When the band of the O-H stretch of hydrogen-bonded OH bonded to Si (the higher in wavenumber of 2 such; one mode per cell) at the reacting site after the step O-H* + SiMe2(NMe2)2 → O-SiMe2(NMe2)* + HNMe2 on α-cristobalite SiO2(101) with 4.9 single silanols per nm² (1.6 nm² cell) is calculated with PBEsol (remark: the product may have lower forms), the mean length of the stretching bonds is 0.997 Å.